## B1 NaF, mobile holes (h⁺)
r2SCAN+SOC results
remark: The holes are so heavy that they may hop rather than move in bands, which the calculation assumes
Seebeck coefficient (1e+18 cm⁻³ doping, 900 K): 975 μV/K
Seebeck coefficient (1e+19 cm⁻³ doping, 900 K): 777 μV/K
Seebeck coefficient (1e+20 cm⁻³ doping, 900 K): 579 μV/K
Seebeck coefficient (1e+21 cm⁻³ doping, 900 K): 382 μV/K